Simulation summary

Sc2C (P-3m1), O substituting for C, 1 in 9 by r2SCAN -> density of states within about 0.4 eV of the Fermi level 0.780 states/eV per atom
Co<sub>6</sub>HfZr<sub>2</sub>Si<sub>6</sub> (I4/mmm) by r2SCAN-L -> density of states within about 0.4 eV of the Fermi level 0.548 states/eV per atom
WC-type ZrTe, I substituting for Te (I<sub>Te</sub>), 1 of 18 replaced by r2SCAN+D3(BJ)-ATM -> substitution energy 1.24 eV
TiMoCu(100) (P4/nmm), d<sub>slab</sub> = 4.7 Å by MACE-MPA-0 (machine-learned potential) -> surface energy 2.33 J/m²
copper indium manganese selenide (Cu2InMnSe4) (I-42m), zinc at the indium position (ZnIn), substituted fraction x = 1/4 by MACE-MPA-0 (machine-learned potential) -> substitution energy 0.23 eV
ordered In<sub>4.5</sub>Ga<sub>0.5</sub>Sn (P4/mmm), neutral Ga on the In site (Ga<sub>In</sub>) (site 3 of 4), 24-atom supercell, elemental reference states by r2SCAN (remark: doubtful: it includes the strain energy of another functional's geometry) -> defect formation energy 0.16 eV
MnPt<sub>2</sub>Zn<sub>8</sub> (Immm) by HISS (remark: not the ground state) -> density of states within about 0.4 eV of the Fermi level 0.234 states/eV per atom, spin polarisation near the Fermi level -3.90 %, largest spin moment on one atom 4.266 μB
Ta<sub>5</sub>Ni<sub>4</sub>P<sub>4</sub> (P-1), Co substituting for Ni (Co<sub>Ni</sub>), 1 of 8 replaced by HSE06 -> density of states within about 0.4 eV of the Fermi level 0.281 states/eV per atom
PuCl<sub>3</sub> (P6<sub>3</sub>/m) by MVS -> net moment 1.25 μB per atom
SrCuAlN (P4/nmm) by PBEsol -> volume 16.8 Å³ per atom
CsCdN<sub>3</sub>O<sub>6</sub> (R3), neutral N self-interstitial (N<sub>i</sub>), 33-atom supercell, elemental reference states by SCAN+rVV10 (remark: doubtful: it includes the strain energy of another functional's geometry) -> defect formation energy 2.18 eV
SrPt<sub>2</sub>GaGe (P4/nmm) by MS-B86bl -> density of states within about 0.4 eV of the Fermi level 0.540 states/eV per atom